Task: estimate the PBEsol ΔSCF on r2SCAN+rVV10 geometries result for a surface Co atom (bonded to 7 Si, and to O of the adsorbate; 0.6 Å below the adsorbate-free surface's top heavy atom) beside reacted H2O2 (split into OH (on Si) and OH (on Co and Si)) on bare CoSi2(111), ending in a Si-Co-Si trilayer (coverage 0.91 per nm²) (remark: its lab check passed, but had no case like this; its calibration, in a metal, may not carry over; other products may be lower).
Answer: Fermi-referenced Co 2p3/2 XPS binding energy calibrated to a single measured peak 778.30 eV

Task: estimate the PBEsol ΔSCF on r2SCAN+rVV10 geometries result for a surface Co atom (bonded to 9 Co, and to O of the adsorbate; 0.1 Å above the adsorbate-free surface's top heavy atom; one of 5 alike) beside the adsorbed product of the step MoO2Cl2 → MoOCl2* + O* on clean Co(0001) (at a coverage of 1.19/nm²) (remark: its lab check passed, but had no case like this; its calibration, in a metal, may not carry over; the product may have lower forms; about the mean of a spin-split line).
Answer: Fermi-referenced Co 2p3/2 XPS binding energy calibrated to a single measured peak 778.37 eV